Simulation summary

DD-r2SCAN predicts that a vacancy–scandium defect pair (V_Al–Sc_Al) in wurtzite AlN (space group P6_3mc) (net spin 2 μB at charge +1 and 3 μB at charge 0, in a metastable form at charge 0) (remark: the spin is unsure; may be a broken-symmetry spin state; the pair isn't bound at some charges; the carrier changes its orbital on the way; such barriers missed their lab check, and real ones can be far lower) has a classical h⁺ capture barrier (CCD curve crossing, q_initial = 0) of 0.30 eV and an E_b (Marcus), hole capture, q = 0 of 0.39 eV.

DD-r2SCAN gives interstitial C next to interstitial O in 4H-SiC (space group P63mc) (net spin 0 μB at charge 0 and 1 μB at charge -1, in a metastable form at charge 0) (remark: such barriers missed their lab check, and real ones can be far lower) a classical barrier for electron capture at charge state 0 (configuration-coordinate diagram) of 0.59 eV, a Marcus barrier height for electron trapping at the defect with charge 0 of 0.58 eV, a classical h⁺ capture barrier (CCD curve crossing, q_initial = -1) of 1.38 eV and an E_b (Marcus), hole capture, q = -1 of 1.04 eV.

HISS gives a tellurium-for-oxygen substitution in corundum (Al2O3) (net spin 1 μB at charge -1 and 0 μB at charge -2) (remark: one charge is never the lowest (negative U); such barriers missed their lab check, and real ones can be far lower) a classical barrier for electron capture at charge state -1 (configuration-coordinate diagram) of 0.14 eV and a Marcus barrier height for electron trapping at the defect with charge -1 of 0.13 eV.

HSE gives an oxygen–oxygen defect pair (O_i–O_i) in β-Si3N4 (space group P6_3/m) (net spin 0 μB at charge 0 and 1 μB at charge -1, in a metastable form at charge -1) (remark: a lower electronic state was found; such barriers missed their lab check, and real ones can be far lower) a classical h⁺ capture barrier (CCD curve crossing, q_initial = -1) of 0.22 eV and an E_b (Marcus), hole capture, q = -1 of 0.11 eV.

DD-r2SCAN gives a platinum–boron defect pair (Pt_Si–B_Si) in diamond cubic Si (space group Fd-3m) (net spin 1 μB at charge 0 and 0 μB at charge -1) (remark: from an extrapolated curve; such barriers missed their lab check, and real ones can be far lower) a classical barrier for electron capture at charge state 0 (configuration-coordinate diagram) of 0.28 eV and a classical h⁺ capture barrier (CCD curve crossing, q_initial = -1) of 2.11 eV.